compound & symmetry & system & experiment & theory & result \\
\hline
As$_4$Hf$_5$ & I4/m, No. 87 & - & - & r2SCAN & computed electronic band gap 0.00 eV \\
β-yttrium disilicate & - & - & - & r2SCAN+rVV10 & ⟨γ⟩_Wulff 1.39 J m-2; fractional area of the dominant set of symmetry-equivalent faces on the Wulff polyhedron 37 %; equilibrium morphology flatness 1.1; elongation ratio of the Wulff shape 1.1; sphericity of the equilibrium crystal shape 0.92; E$_f$ of a 5 nm nanoparticle -3.404 eV atom⁻¹ \\
Ni$_2$PtRh & P4/mmm, No. 123 & - & - & r2SCAN & shear elastic modulus 98 GPa; Young's modulus of elasticity 257 GPa \\
LiPt & P-6m2 & - & - & r2SCAN+D4 & heat of formation -0.62 eV atom⁻¹ \\
KNa3B16P20 & P-4m2 & - & - & r2SCAN & volumetric mass density 2.71 g/cm^3; cohesive energy 4.71 eV atom⁻¹ \\
LaN$_3$Sr & C2/m, No. 12 & - & - & r2SCAN & heat of formation -0.85 eV atom⁻¹ \\
Ba$_2$CaLaO$_{12}$Ru$_2$Ta$_2$ & P4$_2$/nnm, No. 134 & - & - & r2SCAN & volumetric mass density 7.77 g/cm^3; cohesive energy 6.41 eV atom⁻¹; density of states at the Fermi level 0.288 per eV per atom \\
RbSc(CO3)2 & R-3 & (10-17) surface & - & r2SCAN & surface energy γ 0.43 J m-2 \\
zinc silicate-V & - & - & Zn2SiO4 (willemite, R-3): band gap = 5.4 eV & HSE06 & computed min. direct gap 4.40 eV \\
Ir19Al17Si25 & I-4m2 & neutral Ir vacancy & - & r2SCAN & vacancy-induced Δμ$_{tot}$ 0.00 Bohr magnetons \\
AlLiO$_6$TeZn & Pna2$_1$, No. 33 & - & - & r2SCAN & net spin moment 0.00 Bohr magnetons per atom \\
GaS$_{18}$Sc$_{17}$Te$_9$ & Imm2, No. 44 & - & - & HSEsol & computed electronic band gap 1.22 eV \\
Ge$_8$Ni$_8$Y$_3$ & I4/mmm, No. 139 & compare: mixture & - & LDA against the same mixture relaxed again & ΔE$_{LDA}$ vs. competing-phase mixture 52 meV atom⁻¹ \\
AsNiSc$_2$(010) & Pmc2$_1$, No. 26 & without spin polarization & - & r2SCAN & surface energy γ 1.34 J m-2 \\
Ir2Mo3O12 & R-3c & - & - & HSE06 & computed electronic band gap 2.60 eV \\
tetrahedrite-type Cu$_{12}$Sb$_4$Se$_{13}$ & - & - & - & r2SCAN & cell volume per atom 21.8 Å³ per atom \\